According to GGA-PBEsol, tetragonal Ti₂SrBaO₆ (I4mm) has an electron band mass of 0.57 mₑ.